DFT results

At the r2SCAN+rVV10 level, Zn2GeSe4 (I-4) shows a net spin moment of 0.00 μ_B/atom.

At the r2SCAN+rVV10 level, Ba3Pd2Bi3 (Cmcm) shows a net spin moment of 0.00 μ_B/atom.

According to r²SCAN, MgMoN2 (P63/mmc) has a net spin moment of 0.00 μ_B/atom.

According to optB86b-vdW, CrSe2 (P-3m1) (remark: the magnetic order is undecided) has a net spin moment of 0.73 μ_B/atom.

According to r2SCAN+rVV10, Ag8Cd3ZrGe4Te12Se4 (Cm) has a net spin moment of 0.00 μ_B/atom.

According to r2SCAN+rVV10, LiZr2Te4 (P2/m) has a net spin moment of 0.00 μ_B/atom.

According to r²SCAN, gamma-Li2BeSiO4 has a net spin moment of 0.00 μ_B/atom.

According to r²SCAN, LiAg40Au15 (P1) has a net spin moment of 0.00 μ_B/atom.

At the r2SCAN+rVV10 level, Cs6CaTe4 (P63mc) shows a net spin moment of 0.00 μ_B/atom.

According to r2SCAN+rVV10, KSn3As3 (Pnma) has a net spin moment of 0.00 μ_B/atom.

According to r²SCAN, Cs8Mg3Cd(SeO4)8·24H2O (P-1) has a net spin moment of 0.00 μ_B/atom.

At the r²SCAN level, ScPd5Sb (P4/mmm) shows a net spin moment of 0.00 μ_B/atom.